When orthorhombic Ba1 H4 Mg1 in Cmcm is calculated with r²SCAN, the average Bader volume of Ba is 26.0 Å3, the average Bader volume of Mg is 5.8 Å3 and the average Bader volume of H is 12.3 Å3.
When tetragonal As2 Ca1 Rh1 in I4/mmm is calculated with r²SCAN, the ε_2 at 3 eV excluding the intraband (Drude) term is 7.0 and the ε_2 at 5 eV excluding the intraband (Drude) term is 5.3.
When tetragonal Ag1 Au3 Mg4 Sr2 in P-4m2 is calculated with r²SCAN, the 4d orbital population per Ag atom (occupied states) is 9.9, the occupied Ag 4d band center relative to the Fermi level is -5.38 eV, the 5d orbital population per Au atom (occupied states) is 9.9 and the occupied Au 5d band center relative to the Fermi level is -4.89 eV.
We ran HSE06 on triclinic P1 Pt1 S4 in P-1 and found that its calculated E_gap is 0.00 eV.
We ran r²SCAN on Ag2MgF4 in I4/mmm and found that its effective mass of electrons is 0.50 m_e.
When monoclinic Co3 Mn3 O16 Sn2 in Cm is calculated with r2SCAN+U, the stiffness matrix element C44 is 59.8 GPa, the stiffness matrix element C55 is 59.8 GPa, the stiffness matrix element C66 is 92.2 GPa, the stiffness matrix element C15 is -2.1 GPa, the stiffness matrix element C25 is -1.3 GPa and the stiffness matrix element C35 is 1.0 GPa.
We ran r²SCAN on orthorhombic Ga3 In3 Sn8 in Immm and found that its 5s orbital population per In atom (occupied states) is 1.4, its occupied In 5s band center relative to the Fermi level is -4.51 eV, its 5p orbital population per In atom (occupied states) is 1.6, its occupied In 5p band center relative to the Fermi level is -3.89 eV, its 4s orbital population per Ga atom (occupied states) is 1.2 and its occupied Ga 4s band center relative to the Fermi level is -6.02 eV.
When Cs3Tl3PbI8 in R-3m is calculated with r2SCAN+rVV10, the 5p orbital population per Cs atom (occupied states) is 6.0, the cesium 5p band centre (filled states only, valence band top at zero) is -7.51 eV, the 6s orbital population per Tl atom (occupied states) is 2.0, the thallium 6s band centre (filled states only, valence band top at zero) is -3.62 eV, the 6p orbital population per Tl atom (occupied states) is 0.9 and the 6s orbital population per Pb atom (occupied states) is 2.0.
When Sr3IrAg in C2/m is calculated with r²SCAN, the volume magnetization μ_0M is 0.014 T and the spin polarisation at the Fermi level is 4 %.
When Sc2CrB6 in Pbam is calculated with r²SCAN, the ε_2 at 3 eV excluding the intraband (Drude) term is 15 and the ε_2 at 5 eV excluding the intraband (Drude) term is 8.1.
When Ti6CoAl2 in P-62m is calculated with r²SCAN, the bulk modulus K is 123 GPa.
When RaSeO3 in P21/m is calculated with r²SCAN, the calculated minimum direct band gap is 4.47 eV and the calculated band gap in the presence of spin-orbit coupling is 4.46 eV.